DFT results

- BiGaCdTe (No. 160): DFT-r2SCAN density of states within about 0.2 eV of the Fermi energy 0.032 states/eV per atom
- Al<sub>2</sub>Ga<sub>5</sub>As<sub>4</sub>Sb<sub>3</sub> (No. 160), (10-10)-plane biaxial strain: -0.5%: SevenNet-0 (machine-learned potential) (remark: without LO-TO splitting) highest-frequency Γ mode without LO–TO splitting 327 cm^-1
- TiCaBaSe<sub>4</sub> (No. 125): r2SCAN+SOC volume per atom 35.1 Å^3/atom
- ZnCd<sub>2</sub>MgS<sub>2</sub>O<sub>2</sub> (No. 6): DFT-r2SCAN volume per atom 18.0 Å^3/atom
- ordered PbSe<sub>0.25</sub>Te<sub>0.75</sub> (No. 47): DFT-r2SCAN calculated minimum direct band gap 0.664 eV
- ordered Sn<sub>0.25</sub>Ge<sub>0.75</sub>O<sub>2</sub> (No. 148): DFT-r2SCAN (remark: doubtful: the cell and its end members may not have kept one structure) formation energy referenced to the Pa-3 phases of SnO<sub>2</sub> and GeO<sub>2</sub> -13.96 meV per atom
- In<sub>2</sub>AgNaSe<sub>3</sub>Te (No. 1): DFT-HSE06 calculated band-gap energy 1.57 eV
- GeSb<sub>2</sub>Te<sub>4</sub> (No. 160), (0001)-plane biaxial strain: -2%: rVV10 ΔE vs. the undeformed cell 5.973 meV per atom, average in-plane stress (tensile positive) -1.470 GPa
- Ga<sub>2</sub>BNSb<sub>2</sub> (No. 44): DFT-PBEsol minimum optical phonon frequency ω<sub>min</sub> at the Γ point (imaginary modes negative) 46.09 cm^-1
- Na2SrSe2 (P-3m1): r2SCAN+rVV10 volume per atom 27.3 Å^3/atom
- Rh<sub>7</sub>Ta (No. 225): PET-MAD-S 1.6 (machine-learned potential) K<sub>0</sub> 248 GPa
- RbCs<sub>3</sub>N<sub>6</sub>Cl<sub>2</sub> (No. 75): DFT-HSE06 calculated minimum direct band gap 5.276 eV